Q: What does r²SCAN give for HfTiV4H8 (space group I-4)?
A: The cell volume per atom is 8 Å³ per atom.

As measured, ZrO2 (phase not stated) has an electron affinity of 2.5 eV.
Q: What does PBEsol give for the (100) surface of ZrO2 (space group P42/nmc) (9.0 Å film)?
A: The conduction band minimum below the vacuum level is 2.1 eV.

Q: What does PBEsol give for Zn substituting for Ni (12-fold site) in Ni6TlAlN2 (space group P4/mmm) (8.33% Zn)?
A: The electronic DOS in a window of about ±0.4 eV centered on the Fermi energy is 0.511 states/eV per atom.

Task: estimate the PBEsol result for Hf3N4 (space group Fd-3m).
Answer: lattice parameter a 8.984 angstrom

Q: What does PBE give for a neutral nitrogen monovacancy in SrMg2N2 (space group P-3m1) (cell size N_atoms = 30)?
A: The average outward displacement of the defect's nearest neighbors is 0.101 angstrom and the largest atomic shift in the host crystal is 0.107 angstrom.

Task: estimate the WC result for Pb2HfZrS6 (space group Pmc21).
Answer: computed Eg 0.9 eV

Q: What does PBEsol give for a sheet of VCrBr6?
A: The maximum local spin moment is 2.875 μ_B.

Task: estimate the r²SCAN+rVV10 result for an ultrathin sheet of CdGeI4 (space group Pm) (number of layers: 3).
Answer: conduction band minimum below the vacuum level 3.9 eV

Task: estimate the LDA result for the (100) surface of ZrTiSi2 (space group Pmn21) (5.5 Å film).
Answer: E_vac − EF 4.1 eV

In experiments on CoSi2 (Fm-3m), the work function is 4.4 eV (approximate mid-value of reported values).
Task: estimate the r²SCAN result for the (111) fluorite-type cobalt disilicide surface (space group Fm-3m) (slab thickness = 9.2 Å).
Answer: E_vac − EF 5.3 eV

Q: What does HSE06@PBE give for a sheet of brucite H2MgO2 (space group P-3m1) (4 layers)?
A: The computed minimum direct band gap is 5.011 eV.

Task: estimate the vdW-DF-cx result for the (010) Hg2Zn3S4Se surface (space group Imm2) (slab thickness = 7.9 Å).
Answer: computed Eg 1.2 eV

Task: estimate the r²SCAN result for the (10-10) Sc2InN3 surface (space group P-3m1) (slab thickness = 11.3 Å) (remark: doubtful: it includes the strain energy of another functional's geometry).
Answer: specific surface energy 3.0 J/m²

Q: What does PBE give for SnHfSi2O8 (space group Cmmm)?
A: The cell volume per atom is 10 Å³ per atom.

Task: estimate the PBEsol result for the (110) surface of Fe2PtPd (space group Pmmm) (6.5 Å film).
Answer: magnetic moment 1.7 μB/atom

Task: estimate the PBEsol result for the (11-20) surface of Nb3VN4 (space group P-6m2) (4.4 Å film).
Answer: electronic DOS in a window of about ±0.2 eV centered on the Fermi energy 0.738 states/eV per atom